DFT results

Q: What does DFT (r2SCAN) give for BaMnSi₂S₆ in C2/c?
A: The energy above hull is 73 meV/atom, the cohesive energy is 4.41 eV/atom and the density is 3.23 g/cm³.

Task: estimate the hybrid DFT (HSE06) result for KSr4(BO3)3 in Ama2.
Answer: calculated least direct gap 6.01 eV and calculated band gap with spin-orbit coupling 6.00 eV
In experiments on KSr4(BO3)3 (Ama2), the optical gap is 3.91 eV (powder, 298 K, diffuse reflectance).

Q: What does r2SCAN shifted to the HSE06 gap give for SmOF in R-3m?
A: The refractive index at long wavelengths is 1.80, the electronic permittivity is 3.24, the refractive index at 589 nm is 1.82, the birefringence at long wavelengths is 0.029, the birefringence at 589 nm is 0.031 and the Abbe number is 56.
In experiments on SmOF (phase not stated), the refractive index is 1.82 (at 589 nm).

Task: estimate the DFT (r2SCAN) result for Cs2GaH3P4O14 in P21/c.
Answer: electron density of states mass 0.51 m_e, effective density of conduction states at 300 K 9.1e+18 per cm³, distance to the next conduction band 0.35 eV, hole mass 11 m_e, hole density of states mass 8.2 m_e and effective density of valence states at 300 K 5.9e+20 per cm³

Task: estimate the r2SCAN+rVV10 result for K2LiPS4 in Fddd.
Answer: electron mass (along a) 1.1 m_e, electron mass (along c) 1.6 m_e and electron mass (along b) 2.7 m_e

Task: estimate the hybrid DFT (HSE06) result for sodium dihydrogen phosphate in P2₁/c.
Answer: calculated least direct gap 7.35 eV and calculated band gap with spin-orbit coupling 7.27 eV

Task: estimate the DFT (r2SCAN) result for platinum pyrophosphate in P2₁/c.
Answer: elastic constant (C11) 116 GPa, elastic constant (C12) 58.4 GPa, elastic constant (C13) 72.3 GPa, elastic constant (C22) 127 GPa, elastic constant (C23) 87.3 GPa and elastic constant (C33) 166 GPa

Q: What does DFT (r2SCAN) give for Ir₂GeSi in P2₁/m?
A: The mean Bader basin volume (Ir) is 19.1 Å³, the mean Bader basin volume (Ge) is 12.8 Å³ and the mean Bader basin volume (Si) is 8.7 Å³.